r²SCAN predicts that Al₂CoFeHf₂Ir₂ [#115] has a largest spin moment within a sphere of 1.41 μB.

r²SCAN predicts that As₂LaRh₂ [#129] has a largest spin moment within a sphere of 0.35 μB.

r2SCAN+U predicts that Sr2Cu(PO4)2 [C2/m] has a largest spin moment within a sphere of 0.72 μB.

r2SCAN+U gives UCmO₄ [#166] a largest spin moment within a sphere of 6.45 μB.

r2SCAN+U predicts that AgCu3Pd4O12 [Im-3] has a largest spin moment within a sphere of 0.43 μB.

r²SCAN gives As₂Ba₂MnO₂Zn₂ [#139] a largest spin moment within a sphere of 3.99 μB.

r2SCAN+rVV10 gives Cl₆H₈N₂Re [#225] a largest spin moment within a sphere of 1.81 μB.

r²SCAN predicts that Y8Zn2S [C2/m] has a largest spin moment within a sphere of 0.20 μB.

r2SCAN+U predicts that BiBrCu₆O₈ [#225] has a largest spin moment within a sphere of 0.65 μB and a best other order less best altermagnet of -4.6 meV per magnetic atom.

r2SCAN+U+rVV10 gives AgCl₆Fr₂Mo [#225] a largest spin moment within a sphere of 2.17 μB.

r²SCAN predicts that L11 CuNi has a largest spin moment within a sphere of 0.45 μB.

r²SCAN predicts that V6MoRh5 [P2/m] has a largest spin moment within a sphere of 0.74 μB and a best other order less best altermagnet of -6.5 meV per magnetic atom.

r2SCAN+rVV10 predicts that KMnSe₂ [#2] has a largest spin moment within a sphere of 3.52 μB.

r²SCAN predicts that FeTa₆W [#139] has a largest spin moment within a sphere of 1.77 μB.

r²SCAN predicts that AgMnS₂ [#8] has a largest spin moment within a sphere of 3.68 μB.

r²SCAN predicts that AlCaIrO₆ [#163] has a largest spin moment within a sphere of 0.68 μB.

r²SCAN gives FeIr₉Mn₂ [#123] a largest spin moment within a sphere of 3.43 μB.

r2SCAN+rVV10 gives V2CSe2 [P-3m1] a largest spin moment within a sphere of 0.19 μB.

r2SCAN+U gives CaMn₂O₆Sr [#65] a largest spin moment within a sphere of 2.49 μB and a best other order less best altermagnet of -17 meV per magnetic atom.

r²SCAN predicts that Fe₂GeP [#14] has a largest spin moment within a sphere of 2.08 μB and a best other order less best altermagnet of -85 meV per magnetic atom.

r2SCAN+rVV10 gives AuF₆Pd₂ [#12] a largest spin moment within a sphere of 0.51 μB.

r²SCAN predicts that Ti11Ni4 [P42/mnm] has a largest spin moment within a sphere of 0.33 μB, a mean spin splitting in the top 1 eV of filled states of 0.017 eV, a mean spin splitting in the bottom 1 eV of empty states of 0.020 eV, a largest spin polarisation of a current of 23 % and a best other order less best altermagnet of 0.7 meV per magnetic atom.

r²SCAN predicts that Mn₄MoTa [#216] has a largest spin moment within a sphere of 2.90 μB and a best other order less best altermagnet of -8.4 meV per magnetic atom.

r2SCAN+U gives CuO₆Pd₃ [#65] a largest spin moment within a sphere of 0.70 μB.

r²SCAN gives Al₂CoFeHf₂Rh₂ [#115] a largest spin moment within a sphere of 1.34 μB.

r²SCAN gives CoIrTaZn [#216] a largest spin moment within a sphere of 1.52 μB.

r²SCAN gives Fe₂LaP₂ [#139] a largest spin moment within a sphere of 2.34 μB.

r²SCAN predicts that Y4FeIn [C2/c] has a largest spin moment within a sphere of 2.48 μB.

r2SCAN+U+rVV10 predicts that Cl₆TiU [#12] has a largest spin moment within a sphere of 2.14 μB.

r²SCAN predicts that Ir₄La₂MnP₃ [#115] has a largest spin moment within a sphere of 3.33 μB.

r2SCAN+U+rVV10 gives Br₄Cl₂K₂V [#12] a largest spin moment within a sphere of 0.98 μB.

r²SCAN predicts that Mn₈ZnZr₃ [#156] has a largest spin moment within a sphere of 3.34 μB.